Computed values

PBEsol run on O3-sodium cobalt oxide (space group R-3m), (11-20) surface, 5.8 Å film finished: work function Φ = 3.4 eV